DFT results

crystal	space group	method	electronic contribution to the dielectric constant	refractive index	n_max − n_min	sub-gap reflectivity R	electronic polarizability α_e [Å³ per formula unit]
F6KNaTh	P-3, No. 147	hybrid DFT (HSE06)	2.15	1.46	0.004	0.036	8.88